First-principles data

1. (111) slab in vacuum with 5 cation layers cleaved from bulk cubic ZrO2 (space group P-43m), H2O coverage of 4 per 45 Å² on each side: r2SCAN on r2SCAN+rVV10 geometries (remark: not checked against measurements; the film left that phase as it relaxed, and what it became depends on the search; some molecules are loosely bound and turn easily; sensitive to the arrangement of H) magnitude of the difference between its faces' vacuum levels 0.54 eV
2. free-standing (110) slab of monoclinic (P21/c) HfO2 with 8 cation layers, H2O coverage of 4 per 38 Å² on each side: PBEsol on r2SCAN+rVV10 geometries (remark: not checked against measurements; some molecules are loosely bound and turn easily; sensitive to the arrangement of H) magnitude of the difference between its faces' vacuum levels 0.01 eV